First-principles data

According to HSE06 on r²SCAN geometries, a Ga atom (bonded to 4 O; 3.86 Å from the defect) at an O vacancy holding one H (charge +1; as H on metal; the missing O was bonded to 3 Ga; nearest metals Ga at 1.9 Å, Ga at 2.2 Å, Ga at 2.2 Å, Ga at 3.2 Å and Ga at 3.4 Å) in amorphous Ga2O3 (remark: such values missed their lab check; a learned potential made the glass) has a ⁷¹Ga C_Q of -32.6 MHz.